Simulation summary

1. MoCu2Al (space group F-43m): LAK (remark: doubtful) formation energy 0.10 eV per atom
2. La2ScAlO6 (space group P4/mmm): SevenNet-0 (machine-learned potential) formation energy -3.35 eV per atom